Sb₂Sc₃Te (P3̄m1) by SevenNet-0 (machine-learned potential) (remark: without LO-TO splitting) -> highest-frequency Γ mode without LO–TO splitting 171 1/cm
Zr3S2Se4 (R3), +2% uniaxial strain along [0001] by r²SCAN+D3(BJ) (remark: without LO-TO splitting) -> highest-frequency Γ mode without LO–TO splitting 307 1/cm
FeNiRe (P3m1) by r2SCAN meta-GGA (remark: not the ground state; doubtful; without LO-TO splitting) -> highest-frequency Γ mode without LO–TO splitting 275 1/cm
Ba₂O₇Ta₂ (Imma) by DFT (PBEsol) (remark: without LO-TO splitting) -> highest-frequency Γ mode without LO–TO splitting 839 1/cm
AlSbTeZn (R3m), uniaxial strain ε = +2% along [11̄00] by DFT (PBEsol) (remark: without LO-TO splitting) -> highest-frequency Γ mode without LO–TO splitting 315 1/cm
Kr (P63/mmc), at 3 GPa by PET-OMat-S+D3(BJ) (machine-learned potential) (remark: without LO-TO splitting) -> highest-frequency Γ mode without LO–TO splitting 87 1/cm
CdSe (Fm-3m) by DFT (PBEsol) (remark: without LO-TO splitting) -> highest-frequency Γ mode without LO–TO splitting 99 1/cm; vs experimental value: CdSe (wurtzite, P63mc): zone-centre TO phonon = 166 cm⁻¹ (A1 (E parallel to c))
TiNbRu4Al2 (P4/mmm) by DFT (PBEsol) (remark: without LO-TO splitting) -> highest-frequency Γ mode without LO–TO splitting 366 1/cm
B19 TiPt (Pmma), +3% uniaxial strain along [001] by MEAM (force field) (remark: without LO-TO splitting) -> highest-frequency Γ mode without LO–TO splitting 304 1/cm
CdHg₆Se₇ (R3m) by r2SCAN meta-GGA (remark: without LO-TO splitting) -> highest-frequency Γ mode without LO–TO splitting 184 1/cm
CuGa₅Y (P4/mmm) by MACE-MPA-0 (machine-learned potential) (remark: without LO-TO splitting) -> highest-frequency Γ mode without LO–TO splitting 213 1/cm
IrPt₃Rh₄ (R3̄m), at a pressure of 1.5 GPa by DFT (PBEsol) (remark: without LO-TO splitting) -> highest-frequency Γ mode without LO–TO splitting 240 1/cm
LiOPSr₂ (P4/mmm) by SG4 (remark: without LO-TO splitting) -> highest-frequency Γ mode without LO–TO splitting 388 1/cm
At₃In₂ (I4₁/amd) by r2SCAN meta-GGA (remark: without LO-TO splitting) -> highest-frequency Γ mode without LO–TO splitting 97 1/cm
CuCNSe (P63mc) by r²SCAN+D3(BJ) (remark: without LO-TO splitting) -> highest-frequency Γ mode without LO–TO splitting 2199 1/cm
SSnTe (C2/m), biaxially strained by -0.8% in the (100) plane by rev-vdW-DF2 (remark: without LO-TO splitting) -> highest-frequency Γ mode without LO–TO splitting 266 1/cm